formula; symmetry; system; method; remark; work function [eV]; measured
D022 NbPd₃; I4/mmm, tetragonal; (100) facet, slab thickness = 3.9 Å; DFT (PBEsol); -; 4.95; -
VW₂N₃; Amm2, orthorhombic; (010) facet, slab thickness = 5.7 Å; DFT (PBE); -; 4.49; -
Co₃Si₂; P-6m2, hexagonal; (11-20) facet, slab thickness = 5.6 Å; r²SCAN+rVV10; doubtful; 5.08; -
alpha-tungsten disilicide; -; (110) facet, slab thickness = 11.3 Å; r²SCAN+SOC; -; 4.26; WSi2 (I4/mmm): work function = 4.7 eV (approximate mid-value of reported values)